Simulation summary

## MgNaSb (P4/nmm, no. 129), elements: metals
r²SCAN+rVV10 results
minimum anti-site pair energy: 1.32 eV

## PtGe2O6 (P42/mnm)
DFT (r2SCAN) results
mass density: 8.18 g/cm3
energy above the convex hull of competing phases: 2 meV atom⁻¹
cohesive energy (E<sub>coh</sub>): 4.81 eV per atom

## Zn2BPN4 (Pc)
DFT (r2SCAN) results
volume per atom: 9.0 Å^3/atom

## O<sub>6</sub>Ra<sub>8</sub>Sn (I4/mmm, no. 139)
hybrid DFT (HSE06) results
calculated band gap E<sub>g</sub>: 0.50 eV

## Cd<sub>10</sub>Cu<sub>4</sub>Ga<sub>5</sub>LiS<sub>20</sub> (P2, no. 3)
DFT (r2SCAN) results
magnetic moment per atom: 0.00 μ_B/atom

## Pt<sub>4</sub>Si (R-3m, no. 166)
DFT (r2SCAN) results
volume per atom: 15.9 Å^3/atom

## Be<sub>13</sub>C<sub>5</sub>N<sub>2</sub> (P4/mmm, no. 123)
r²SCANh results
E<sub>form</sub>: -0.50 eV per atom

## Cs6NaPb5Br18 (P-1), (232) surface
r²SCAN+rVV10 results
E<sub>surf</sub>: 0.24 J/m^2

## C<sub>8</sub>Ga<sub>3</sub>HgSnTa<sub>12</sub> (P3m1, no. 156)
DFT (r2SCAN) results
B<sub>0</sub>: 214 GPa

## LaO<sub>6</sub>Sc<sub>4</sub> (Cmcm, no. 63), (130) surface
DFT (r2SCAN) results
E<sub>surf</sub>: 1.03 J/m^2

## CaF<sub>6</sub>Sn (P4<sub>2</sub>/mcm, no. 132)
r²SCAN+rVV10 results
electron DOS mass: 0.68 mₑ
m*<sub>DOS</sub>,h: 5.34 mₑ
minimum energy separation to the next conduction band for states near the CBM: 0.96 eV
electron effective mass in the lightest direction: 0.67 mₑ
largest principal value of the conduction-band effective mass tensor: 0.73 mₑ
abs(E<sub>c</sub>↑ − E<sub>c</sub>↓): 0.00 eV

## AuC<sub>2</sub>V<sub>3</sub> (C2/m, no. 12)
DFT (r2SCAN) results
magnetic moment per atom: 0.00 μ_B/atom

## GeRh<sub>3</sub>Tm<sub>2</sub> (R-3m, no. 166), (01-15) surface
DFT (r2SCAN) results
E<sub>surf</sub>: 1.78 J/m^2

## Ni2GaSi3 (P-4m2)
DFT (r2SCAN) results
modulus of rigidity: 76 GPa
elastic modulus (E): 197 GPa

## Mg<sub>2</sub>Sb<sub>2</sub>Sr<sub>7</sub>Te<sub>6</sub> (P-3m1, no. 164), neutral missing tellurium atom (VTe), Te-rich
r²SCAN+rVV10 results
energy of formation: 4.75 eV

## BaCu<sub>2</sub>O<sub>4</sub> (Pnma, no. 62)
r²SCAN+rVV10 results
volume per atom: 15.3 Å^3/atom

## AuBa<sub>6</sub>Pd<sub>3</sub> (P2<sub>1</sub>/m, no. 11)
DFT (r2SCAN) results
volume per atom: 38.6 Å^3/atom

## Ni3IrAs3Se5 (P1)
OFR2 results
mass density: 8.12 g/cm3
DOS at E<sub>F</sub>: 0.56 per eV per atom

## IrNiV (Ama2, no. 40)
a learned potential, on a structure that the potential relaxed and DFT didn't results
MLIP-relaxed volume (no DFT relaxation): 12.60 Å^3/atom
formation energy from a machine-learning potential on its own relaxed structure without DFT relaxation: -0.342 eV per atom
MLP-predicted formation energy with respect to competing phases for a structure relaxed by the MLP only, without DFT: 66 meV atom⁻¹

## CdGe<sub>3</sub>O<sub>24</sub>P<sub>6</sub>Sr<sub>2</sub> (Cm, no. 8)
r²SCANh results
mass density: 4.14 g/cm3
energy above the convex hull of competing phases: 15 meV atom⁻¹

## N<sub>5</sub>Pb<sub>2</sub>Zr<sub>6</sub> (R-3m, no. 166)
r²SCAN+rVV10 results
volume per atom: 15.6 Å^3/atom

## BaCuLiO<sub>5</sub>Sc<sub>2</sub>Sr<sub>2</sub>Te<sub>2</sub> (I-4m2, no. 119)
DD-RSH-CAM with spin-orbit coupling results
calculated lowest direct band-to-band transition energy minus band gap in DD-RSH-CAM: 0.10 eV

## Fe<sub>4</sub>NiSn<sub>4</sub> (C2/m, no. 12)
DFT (r2SCAN) results
mass density: 7.82 g/cm3
energy above the convex hull of competing phases: 202 meV atom⁻¹
cohesive energy (E<sub>coh</sub>): 3.89 eV per atom
DOS at E<sub>F</sub>: 0.54 per eV per atom

## SrCaCoAlO5 (P212121)
DFT (r2SCAN) results
calculated band gap E<sub>g</sub>: 0.78 eV